Simulation summary

TiBiS2 (P-6m2), shear strain of +3.6% between the [11-20] and [0001] directions; PBEsol; theoretical band-gap energy: 0.00 eV
HP1-SiS2, +1.6% strain applied along the [010] axis; N12-SX; theoretical band-gap energy: 4.38 eV
LuTi2Ga4 (I4/mmm); HSE12+SOC; theoretical band-gap energy: 0.00 eV
PtCu5 (P-62m); HSE06; theoretical band-gap energy: 0.00 eV
SnPbSi2Se6 (P312); HSE06; theoretical band-gap energy: 0.63 eV
CdAs2 (I4122); HSE06; theoretical band-gap energy: 0.95 eV [measured: band gap = 1.0 eV (approximate value, crystalline)]
TiTe (Pnma); SCAN+rVV10; theoretical band-gap energy: 0.00 eV
AgAu2TeSe3Cl (Cm); HSE06; theoretical band-gap energy: 1.71 eV
BaSrPdMg (R3m); HSE06; theoretical band-gap energy: 0.00 eV
CuAgCoBr4 (I-4), +3% [110] uniaxial strain, lateral dimensions fixed; LDA; theoretical band-gap energy: 0.40 eV
Ga3AlP2As2 (R3m), +3% (11-20) biaxial strain; HSE06; theoretical band-gap energy: 1.49 eV
Ca2SnO4 (Pbam), P = 6 GPa; RS-DDH; theoretical band-gap energy: 5.60 eV [measured: Ca2SnO4 (Pbam) at ambient pressure: band gap = 5.05 eV]